First-principles data

VIn2MgO6 (R3, No. 146), Vac_Mg^{×}, 40-atom cell
functional: DFT (r2SCAN)
density of states within about 0.4 eV of the Fermi level: 0.137 states/eV per atom
spin polarisation near the Fermi level: 85.98 %
net spin moment of the cell: 2 μB
largest spin moment on one atom: 0.570 μB

CuIr2Sc3 (P4/mmm, No. 123), Sc_Ir^{×}, 24-atom cell
functional: r2SCAN+SOC
density of states within about 0.4 eV of the Fermi level: 0.551 states/eV per atom

Mo5Nb4 (I4/mmm, No. 139), vanadium dopant on a Nb site, 1 in 12
functional: DFT (r2SCAN)
density of states within about 0.4 eV of the Fermi level: 0.592 states/eV per atom

TaNbMo4P6 (P-6m2), neutral Mo vacancy (site 1 of 2), 48-atom cell
functional: DFT (PBEsol)
density of states within about 0.4 eV of the Fermi level: 0.415 states/eV per atom

Rh2MoZr3 (P4/mmm, No. 123), Nb_Zr (14-fold site), 1 in 12
functional: r2SCAN-L
density of states within about 0.4 eV of the Fermi level: 0.689 states/eV per atom

SrBa (P6_3/mmc, No. 194), Sr_Ba^{×}, 36-atom cell
functional: DFT (LDA)
density of states within about 0.4 eV of the Fermi level: 1.578 states/eV per atom

BiIn2Ni8 (P4/mmm, No. 123)
functional: r2SCAN+rVV10
density of states within about 0.4 eV of the Fermi level: 0.889 states/eV per atom

Hf2Zr5C3N4 (Cm), neutral N vacancy (site 4 of 4), 42-atom cell
functional: hybrid DFT (HSE06)
density of states within about 0.4 eV of the Fermi level: 0.185 states/eV per atom

SnSiGe2 (P3m1, No. 156)
functional: hybrid DFT (HSE06)
density of states within about 0.4 eV of the Fermi level: 0.142 states/eV per atom

GaRh7 (Fm-3m, No. 225), V_Rh^{×} (next to 12 Rh), 32-atom cell
functional: hybrid DFT (HSE06)
density of states within about 0.4 eV of the Fermi level: 0.661 states/eV per atom

Al6Ni5Pt (Cmmm, No. 65), V_Ni^{×} (site 3 of 3), 36-atom cell
functional: r2SCAN+rVV10
density of states within about 0.4 eV of the Fermi level: 0.399 states/eV per atom

La2Ag2Sn3 (P21/m), neutral Sn vacancy (6-fold site), 28-atom cell
functional: HISS
density of states within about 0.4 eV of the Fermi level: 0.282 states/eV per atom

PtPd9Bi2 (P4/mmm), neutral Bi interstitial, 24-atom cell
functional: hybrid DFT (HSE06)
density of states within about 0.4 eV of the Fermi level: 0.474 states/eV per atom

Cu2GeS3 (Imm2, No. 44)
functional: r2SCAN+D3(BJ)
density of states within about 0.4 eV of the Fermi level: 0.100 states/eV per atom

Si4GeSn3 (Cm, No. 8)
functional: optB88-vdW
density of states within about 0.4 eV of the Fermi level: 0.100 states/eV per atom

Pd5ScTe (P4/mmm, No. 123)
functional: DFT (LDA)
density of states within about 0.4 eV of the Fermi level: 0.388 states/eV per atom